DFT results

r2SCAN meta-GGA gives the Au_Al defect in cubic InAl3P4 (space group P-43m, No. 215) (an ordered alloy) (remark: this charge state isn't settled) a distance from the Au atom to its nearest neighbour, P (charge 0) of 2.44 Å and a displacement of the Au atom from the lattice site (charge 0) of 0.04 Å.